Simulation summary

[DFT (PBE)] TiWO5 (Pmn2_1), (100) surface, 5.7 Å thick: electron affinity = 5.20 eV
[DFT (r2SCAN)] InBi (F-43m), (110) surface, 14.5 Å thick: electron affinity = 4.24 eV
[r²SCAN+D3(BJ)] SiO2 (P2_1), (100) surface, 4.3 Å thick: electron affinity = 2.36 eV [measured: SiO2 (phase not stated): electron affinity 0.9 eV]
[DFT (LDA)] ordered Ge0.5Si0.5O2 (P-42_1m), (100) surface, 8.6 Å thick: electron affinity = 5.76 eV
[DFT (PBE)] hexagonal Gd2O3 (P-3m1), (0001) surface, 11.9 Å film: electron affinity = 2.92 eV [measured: Gd2O3 (Ia-3): electron affinity 2.5 eV]
[HSE06@PBE] ZrGeO4 (I41/a), (001) surface, 7.9 Å film: electron affinity = 2.97 eV
[DFT (PBEsol)] Sn3SeTe2 (P-3m1), (10-10) surface, 7.6 Å film: electron affinity = 4.45 eV
[DFT (LDA)] V2MoO8 (Cm), two-dimensional structure, 1 ML (remark: doubtful): electron affinity = 7.32 eV
[HSE06@PBE] 1T-PtS2 (P-3m1), sheet, 3 layers: electron affinity = 4.78 eV
[PBE+D3] ordered In0.6Al0.4As (Imm2), (100) surface, 6.3 Å thick: electron affinity = 4.56 eV
[RPBE+D3] BiSb3Se2Te4 (Cm), two-dimensional structure, 3L (remark: doubtful): electron affinity = 4.05 eV
[DFT (r2SCAN)] Hf3S5Te, two-dimensional structure: electron affinity = 4.93 eV
[revPBE] HgZnSeTe (R3m), (11-20) surface, 4.3 Å thick: electron affinity = 3.27 eV
[hybrid DFT (HSE06)] ZrO2, (001) film, about 8 Å thick: electron affinity = 2.65 eV
[rVV10] ferroelectric LiTaO3 (R3c), (11-20) surface, 7.7 Å thick: electron affinity = 4.04 eV
[PBEsol+D3(BJ)] InGaSe2 (R3m), sheet, 1 layer (remark: doubtful): electron affinity = 4.28 eV